## NbMn4Mg (F-43m, No. 216)
GGA-PBEsol results
computed Eg: 0.0 eV

## CdAt2 (R-3m), at 2 GPa
optB88-vdW results
computed Eg: 1.2 eV

## Mg6Ga3Si2Ge (C2), -0.8% biaxial strain in the (001) plane
DFT-LDA results
computed Eg: 0.0 eV

## Nb2CN (Pmmn, No. 59)
HISS results
computed Eg: 0.0 eV